{"compound": "ordered Mg₀.₅Zn₀.₅O", "space_group": "P3m1, trigonal", "system": "neutral Mg on the Zn site (Mg(Zn)), 36-atom supercell, referenced to the pure elements", "method": "revPBE+D3(BJ)", "remark": "doubtful: it includes the strain energy of another functional's geometry", "formation energy [eV]": -2.62}
{"compound": "L12 Pd₃Sn", "space_group": "Pm-3m, cubic", "system": "neutral Sn self-interstitial (Snᵢ), Pd-rich limit, 32-atom supercell", "method": "PET-OMAD-S (machine-learned potential)", "formation energy [eV]": 6.58}
{"compound": "rock-salt YAs", "space_group": "Fm-3m", "system": "neutral As vacancy, 32-atom cell, Y-rich", "method": "SevenNet-0 (machine-learned potential)", "formation energy [eV]": 0.14}
{"compound": "Janus SnSSe", "space_group": "P3m1", "system": "neutral F interstitial, 27-atom cell, from the pure elements", "method": "SevenNet-l3i5+D3(BJ) (machine-learned potential)", "formation energy [eV]": -1.85}
{"compound": "Ga₃PAs₂", "space_group": "P3m1, trigonal", "system": "neutral As vacancy (V(As)) (site 1 of 2), 24-atom supercell, referenced to the pure elements", "method": "WC", "remark": "doubtful: it includes the strain energy of another functional's geometry", "formation energy [eV]": 3.09}
{"compound": "LiAg₃O₂", "space_group": "Ibam, orthorhombic", "system": "neutral O self-interstitial (Oᵢ), 24-atom supercell, referenced to the pure elements", "method": "MACE-MPA-0 (machine-learned potential)", "formation energy [eV]": 0.69}
{"compound": "ordered Ge₁.₅Si₁.₅N₄", "space_group": "C2, monoclinic", "system": "neutral Si vacancy (V(Si)) (site 1 of 2), 28-atom supercell, referenced to the pure elements", "method": "PBE+D3", "remark": "doubtful: it includes the strain energy of another functional's geometry", "formation energy [eV]": 9.88}
{"compound": "ZnN2H4Se", "space_group": "P21", "system": "neutral N-on-Se antisite, 32-atom cell, from the pure elements", "method": "PBE+D3", "remark": "doubtful: it includes the strain energy of another functional's geometry", "formation energy [eV]": 3.51}
{"compound": "MgZn₂Te₃", "space_group": "Cm, monoclinic", "system": "neutral Mg vacancy (V(Mg)) (site 1 of 2), 36-atom supercell, referenced to the pure elements", "method": "r2SCAN", "formation energy [eV]": 3.81}
{"compound": "beta-Bi₂Pd", "system": "neutral Bi vacancy (V(Bi)), Pd-rich limit, 27-atom supercell", "method": "r2SCAN+D3(BJ)", "formation energy [eV]": 0.21}
{"compound": "ordered Ge₀.₅Si₂.₅N₄", "space_group": "I-4, tetragonal", "system": "neutral Si on the N site (Si(N)) (next to 3 Si), 28-atom supercell, referenced to the pure elements", "method": "SevenNet-0 (machine-learned potential)", "formation energy [eV]": 6.71}
{"compound": "Bi2Sb2SeTe5", "space_group": "Cm", "system": "neutral Sb vacancy (next to 3 Se and 3 Te), 30-atom cell, from the pure elements", "method": "r2SCAN+rVV10", "remark": "doubtful: it includes the strain energy of another functional's geometry", "formation energy [eV]": 1.59}
{"compound": "IrCo₃", "space_group": "P-6m2, hexagonal", "system": "neutral Co vacancy (V(Co)) (next to 9 Co and 3 Ir), Co-rich limit, 36-atom supercell", "method": "MACE-MPA-0 (machine-learned potential)", "formation energy [eV]": 1.72}
{"compound": "Cu₂InGaS₄", "space_group": "I-4, tetragonal", "system": "neutral In on the Cu site (In(Cu)) (site 1 of 2), 32-atom supercell, referenced to the pure elements", "method": "PBE", "formation energy [eV]": 2.14}
{"compound": "InGaAlAs₃", "space_group": "P3m1, trigonal", "system": "neutral As vacancy (V(As)) (next to 1 Al and 3 Ga), 24-atom supercell, referenced to the pure elements", "method": "SevenNet-l3i5 (machine-learned potential)", "formation energy [eV]": 2.95}
{"compound": "AlTaO4", "space_group": "P2/c", "system": "neutral Ta-on-Al antisite, 24-atom cell, from the pure elements", "method": "r2SCAN", "remark": "doubtful: it includes the strain energy of another functional's geometry", "formation energy [eV]": 3.66}
{"compound": "RbAuIBr2", "space_group": "P-1", "system": "neutral Au-on-I antisite, 30-atom cell, from the pure elements", "method": "PET-MAD-S 1.6 (machine-learned potential)", "remark": "doubtful", "formation energy [eV]": 1.42}
{"compound": "ordered MoS₀.₅Se₁.₅", "space_group": "P3m1, trigonal", "system": "neutral Se on the Mo site (Se(Mo)) (next to 3 S and 3 Se), 24-atom supercell, referenced to the pure elements", "method": "LDA", "remark": "doubtful: it includes the strain energy of another functional's geometry", "formation energy [eV]": 5.34}
{"compound": "ordered Sn₀.₂Si₀.₈C", "space_group": "R3m, rhombohedral", "system": "neutral Sn on the Si site (Sn(Si)) (site 1 of 4), 40-atom supercell, referenced to the pure elements", "method": "rev-vdW-DF2", "remark": "doubtful: it includes the strain energy of another functional's geometry", "formation energy [eV]": 3.02}
{"compound": "CaCu5-type LaNi5", "space_group": "P6/mmm", "system": "neutral Ni vacancy (6-fold site), 36-atom cell, La-rich", "method": "PET-OMat-S (machine-learned potential)", "formation energy [eV]": 0.41}
{"compound": "1T-NiTe₂", "system": "neutral Ni on the Te site (Ni(Te)), Ni-rich limit, 27-atom supercell", "method": "PW91", "remark": "doubtful: it includes the strain energy of another functional's geometry", "formation energy [eV]": 1.73}
{"compound": "HfNbC2", "space_group": "P4/mmm", "system": "neutral Hf-on-Nb antisite, 32-atom cell, from the pure elements", "method": "MACE-MPA-0 (machine-learned potential)", "formation energy [eV]": -0.90}
{"compound": "MoReS₄", "system": "neutral Re vacancy (V(Re)) in a sheet, 36-atom supercell, referenced to the pure elements", "method": "r2SCAN", "remark": "doubtful: it includes the strain energy of another functional's geometry", "formation energy [eV]": 1.25}
{"compound": "BaS₂", "space_group": "C2/c, monoclinic", "system": "neutral Ba vacancy (V(Ba)), S-rich limit, 24-atom supercell", "method": "RPBE", "remark": "doubtful: it includes the strain energy of another functional's geometry", "formation energy [eV]": 1.83}
{"compound": "Li₂MnV₃O₈", "space_group": "R3, rhombohedral", "system": "neutral Li vacancy (Vac(Li)) (6-fold site), 28-atom supercell, referenced to the pure elements", "method": "PBEsol", "remark": "doubtful: it includes the strain energy of another functional's geometry", "formation energy [eV]": 3.40}
{"compound": "IrPtO₄", "space_group": "P-3m1, trigonal", "system": "neutral Pt vacancy (V(Pt)), 24-atom supercell, referenced to the pure elements", "method": "PBE+D3(BJ)", "formation energy [eV]": 3.68}
{"compound": "SiGe", "space_group": "Pmc21", "system": "neutral Si vacancy (next to 2 Ge and 2 Si), 24-atom cell, Ge-rich", "method": "SevenNet-l3i5 (machine-learned potential)", "formation energy [eV]": 1.70}
{"compound": "ZrTaC2", "space_group": "P4/mmm", "system": "neutral Ta-on-Zr antisite, 32-atom cell, from the pure elements", "method": "PBE", "formation energy [eV]": 0.49}
{"compound": "argutite (GeO₂)", "system": "neutral O vacancy (V(O)), O-rich limit, 24-atom supercell", "method": "SevenNet-l3i5 (machine-learned potential)", "formation energy [eV]": 4.23}
{"compound": "PbMgSeTe", "space_group": "R3m, rhombohedral", "system": "neutral Mg self-interstitial (Mgᵢ), 28-atom supercell, referenced to the pure elements", "method": "PET-OMat-S (machine-learned potential)", "formation energy [eV]": 0.89}
{"compound": "In₄GaAlAs₆", "space_group": "P1, triclinic", "system": "neutral In vacancy (V(In)) (site 3 of 4), 24-atom supercell, referenced to the pure elements", "method": "PBE", "remark": "doubtful: it includes the strain energy of another functional's geometry", "formation energy [eV]": 2.12}
{"compound": "NaLaNi₄Si₂", "space_group": "P-6m2, hexagonal", "system": "neutral Ni vacancy (V(Ni)) (site 2 of 2), 32-atom supercell, referenced to the pure elements", "method": "MACE-MPA-0 (machine-learned potential)", "formation energy [eV]": 0.50}